{"formula": "amorphous InGaZnO4 (cooled at 270 K/ps)", "case": "O atom (bonded to 2 In and 1 Ga; 3.25 Å from the defect) at an O vacancy (charge +2; the missing O was bonded to 3 In and 1 Ga; nearest metals In at 2.2 Å, In at 2.3 Å, Ga at 2.3 Å, In at 2.7 Å and In at 3.4 Å)", "xc": "HSE06 on r²SCAN geometries", "remark": "such values missed their lab check; a learned potential made the glass; the structure isn't a minimum in HSE06; the sign means little, as η is near 1", "oxygen-17 quadrupolar coupling C_Q [MHz]": 3.96}